Simulation summary

At the transition-state theory on rev-vdW-DF2//r2SCAN+rVV10 level, the reaction Hf(NMe2)4 → HfC8H24N4(H)* (in which the surface's O-H bond parts, with what it took from the surface in brackets; Hf(NMe2)4 = tetrakis(dimethylamido)hafnium) at a full inhibitor layer of benzoic acid (bound by PhCOOH + OH* → C7H5O2* + H2O; 5.0 per nm²) on amorphous HfO2 with 6.7×10¹⁴ OH/cm² (lateral cell area 1.19 nm², under 10 Pa of gas) (remark: not checked against measurements; a surface atom is drawn up, over an unknown barrier; from a constrained structure, not a true saddle; one patch of a glass that a learned potential made; with estimated vibrations) shows an activation energy of the reaction from the adsorbed state, from the local Arrhenius slope at 250 °C of 3.87 eV, a log10(k/s⁻¹) from the adsorbed state at 250 °C of -27.4 and a log10 of the fraction of impinging molecules that react at 250 °C of -41.2.
According to optB88-vdW//r2SCAN+rVV10, tetrakis(dimethylamido)hafnium adsorbed on a full inhibitor layer of butylphosphonic acid (bound by BuPO3H2 → PC4H10O3* + H*; 2.8 per nm²) on native cobalt oxide, modelled as wurtzite CoO(0001) with 5.7 bridging OH/nm² (in-plane cell area 1.40 nm²) (remark: not checked against measurements; this method nearly closes the oxide's gap) has a molecular adsorption energy (negative if bound) of -1.34 eV.
According to optB88-vdW//r2SCAN+rVV10, the reaction MoCl5 → MoCl4* + Cl* at a full inhibitor layer of benzoic acid (bound by PhCOOH → C7H5O2* + ½ H2; 5.6 per nm²), less one molecule per cell, on pristine TiN(100) (in-plane cell area 1.78 nm²) (remark: not checked against measurements; the top may be a constrained point on the way into the layer) has a transition-state level, with the zero of energy at the separated reactants of 1.47 eV and a ΔETS, inhibited minus uninhibited surface, each at its best site of 6.54 eV.
According to transition-state theory on optB88-vdW//r2SCAN+rVV10, the reaction [C6H6N]* + Si(NCO)4 → NCO* + [C6H6N]Si(NCO)3 at a full inhibitor layer of aniline (bound by aniline → C6H6N* + ½ H2; 5.4 per nm²), less one molecule per cell, on clean Cu(111) surface (lateral cell area 1.48 nm², under 10 Pa of gas) (remark: not checked against measurements; a higher saddle may lie on the way; a lower path may exist; an inhibitor lifts off the surface, over an unknown barrier; an unconfirmed saddle; its electronic state is in doubt; the true top may be higher; with estimated vibrations) has an activation energy of the reaction from the adsorbed state, from the local Arrhenius slope at 250 °C of 1.06 eV, a log10(k/s⁻¹) from the adsorbed state at 250 °C of 1.6, a log10 of the reverse rate constant in s⁻¹ at 250 °C of -0.3 and a log10 of the fraction of impinging molecules that react at 250 °C of -11.4.
According to r2SCAN+rVV10, the reaction Ru(tmm)(CO)3 → Ru(tmm)(CO)2* + CO* (Ru(tmm)(CO)3 = tricarbonyl(trimethylenemethane)ruthenium) at a full inhibitor layer of butanethiol (bound by BuSH → C4H9S* + ½ H2; 5.0 per nm²) on (2×1)-O/Mo(110) with 1/2 ML of O at 3-fold sites (in-plane cell area 1.82 nm²) has a QTAIM charge of the reacting Mo atom at the transition state of 0.50 e, a QTAIM charge of the reacting Ru atom at the transition state of 0.88 e and a QTAIM charge of the reacting C atom at the transition state of 1.09 e.
According to transition-state theory on rev-vdW-DF2//r2SCAN+rVV10, the reaction O-H* + Ru(EtCp)2 → O-Ru(EtCp)* + EtCpH (Ru(EtCp)2 = bis(ethylcyclopentadienyl)ruthenium) at a full inhibitor layer of (tert-butyl)(dimethylamino)dimethylsilane (bound by SiMe2(tBu)(NMe2) + H* → SiC6H15* + C2H7N; 2.1 per nm²) on amorphous SiO2 with 4.1×10¹⁴ OH/cm² (lateral cell area 1.45 nm², under 10 Pa of gas) (remark: not checked against measurements; an unconfirmed saddle; one patch of a glass that a learned potential made; the slab has a lower form; with estimated vibrations) has an activation energy of the reaction from the adsorbed state, from the local Arrhenius slope at 250 °C of 2.45 eV, a log10(k/s⁻¹) from the adsorbed state at 250 °C of -12.6 and a log10 of the fraction of impinging molecules that react at 250 °C of -24.5.
At the RPBE//r2SCAN+rVV10 level, the reaction Hf(MeCp)2Me(OMe) → C14H19HfO* + H* (by C-H scission; Hf(MeCp)2Me(OMe) = methoxo(methyl)bis(methylcyclopentadienyl)hafnium) on clean Ru(0001) surface (in-plane cell area 1.01 nm²) (remark: r2SCAN+rVV10 missed its lab check on barriers; crowded by its periodic images; other bonds change too; the adsorbed molecule has a nearly broken bond) shows a reaction barrier from the adsorbed state of 0.15 eV.
At the transition-state theory on HSE06-D3(BJ)//r2SCAN+rVV10 level, the reaction Hf(NMe2)4 → Hf(NMe2)3* + NMe2* (Hf(NMe2)4 = tetrakis(dimethylamido)hafnium) at a full inhibitor layer of aniline (bound by aniline + OH* → C6H6N* + H2O; 4.9 per nm²) on hydroxylated wurtzite ZnO(0001) (5.6 bridging OH/nm²) (lateral cell area 1.44 nm², under 10 Pa of gas) (remark: not checked against measurements; from a constrained structure, not a true saddle; the polar slab has an unscreened field; with estimated vibrations) shows a log10(k/s⁻¹) from the adsorbed state at 250 °C of -69.8.